DFT results

formula & symmetry & functional & remark & incompressibility [GPa] \\
\hline
CaCuOS & Cmcm, #63 & MACE-MPA-0 (machine-learned potential) & doubtful: it relaxed to a cell whose proportions differ from the given one's by over 8% & 82 \\
ZrAl2Sn intermetallic & Pmm2, #25 & GGA-PBE & - & 84 \\
Sn3Ge3N8 & R3 & PET-OMat-S (machine-learned potential) & - & 122 \\
Te2MoO9 & P4/mmm & PET-MAD-S 1.6 (machine-learned potential) & - & 189 \\